{"compound": "Cs2PtF6", "space_group": "Fm-3m", "method": "DFT (r2SCAN)", "hole self-trapping energy [eV]": 1.04, "depth of the self-trapped hole's level [eV]": 2.16}
{"compound": "Sn(TeO3)2", "space_group": "P-3", "system": "neutral oxygen monovacancy, at the O-rich extreme", "method": "DFT (r2SCAN)", "formation energy [eV]": 2.60}
{"compound": "CaNiGe", "space_group": "Pnma", "method": "DFT (r2SCAN)", "density [g/cm³]": 4.79, "cohesive energy [eV/atom]": 4.11, "states at Fermi level [per eV per atom]": 0.46}
{"compound": "LiMgTa4O12", "space_group": "Pmmm", "method": "DFT (r2SCAN)", "calculated band gap [eV]": 3.12}
{"compound": "BaCu2S2", "space_group": "C2/m", "method": "DFT (r2SCAN)", "formation energy [eV per atom]": -1.10}
{"compound": "GaP containing 1.2×10¹⁵ magnesium atoms per cm³ and subjected to +0.45% strain", "method": "VASP (r²SCAN)", "binding energy [meV]": 46.0, "rms radius [nm]": 2.45, "freeze-out temperature [K]": 84.3}
{"compound": "Zr3S4", "space_group": "I4/mmm", "method": "r²SCAN+rVV10", "volume [Å³ per atom]": 19.3}
{"compound": "LaNiZnGe2", "space_group": "I4mm", "method": "DFT (r2SCAN)", "volume [Å³ per atom]": 18.5}
{"compound": "Nb5As4(110) slab", "space_group": "I4/m", "method": "PET-MAD, on a structure that it relaxed and DFT didn't", "adsorption energy of H by a learned potential, which relaxed the structure [eV]": -0.17}
{"compound": "Rb2Zn5O6", "space_group": "P-4m2", "method": "r²SCAN+rVV10", "net magnetic moment [μB per atom]": 0.00}
{"compound": "CsTcO4", "space_group": "Pnma", "method": "DFT (r2SCAN)", "volume [Å³ per atom]": 20.3}
{"compound": "Cs3ScBr6", "space_group": "C2/c", "method": "r²SCAN+rVV10", "volume [Å³ per atom]": 37.7}
{"compound": "RbTlTa2O6", "space_group": "Imma", "method": "DFT (r2SCAN)", "volume [Å³ per atom]": 15.2}
{"compound": "CsIr2P2", "space_group": "I4/mmm", "method": "DFT (r2SCAN)", "formation energy [eV per atom]": -0.77}
{"compound": "Li–O complex in AlN", "method": "HSE06 level and multiphonon plus radiative capture, with detailed balance", "DLTS peak temperature [K]": 582}
{"compound": "Sr2Ta2O7", "space_group": "Cmcm", "method": "DFT (r2SCAN)", "net magnetic moment [μB per atom]": 0.00}